Simulation summary

Q: What does r2SCAN on HSE06 geometries give for a Ba_{Hf}-Ta_{Hf} pair in monoclinic HfO2 (charge -2, spin 1/2, about C1 symmetry, nucleus: Hf with 7 O at 2.05 to 2.25 Å, 3.49 Å from the atom with the most spin) (remark: hardly checked against measurements for such a metal; the isotropic part lacks core polarization)?
A: The A_iso(¹⁷⁷Hf) is 5.27 MHz and the axial part (A∥ − A_iso)/2 of the ¹⁷⁷Hf hyperfine tensor is -0.24 MHz.